A surface As atom (bonded to H, 2 Ga and In; 0.6 Å below the adsorbate-free surface's top heavy atom) beside reacted HBr (split into Br (on In) and H (on As)) on clean In<sub>0.5</sub>Ga<sub>0.5</sub>As(110) (adsorbed at a surface density of 0.69 × 10¹⁴ per cm²) was studied in PBEsol ΔSCF on r2SCAN+rVV10 geometries (remark: its lab check passed, but had no case like this; the alloy is an ordered stand-in; its calibration, in a metal, may not carry over; other products may be lower), where its BE(As 3d5/2) relative to E<sub>vac</sub> of the surface prior to adsorption (single-line experimental calibration) equals 46.19 eV.

A surface As atom (bonded to 3 Ga, and to Al of the adsorbate; 0.1 Å below the adsorbate-free surface's top heavy atom; one of 2 alike) beside the adsorbed product of the step AlMe3 → AlMe2* + Me* on clean GaAs(110) (adsorbed at a surface density of 0.74 × 10¹⁴ per cm²) was studied in PBEsol ΔSCF on r2SCAN+rVV10 geometries (remark: its lab check passed, but had no case like this; its calibration, in a metal, may not carry over; the product may have lower forms), where its BE(As 3d5/2) relative to E<sub>vac</sub> of the surface prior to adsorption (single-line experimental calibration) equals 45.69 eV.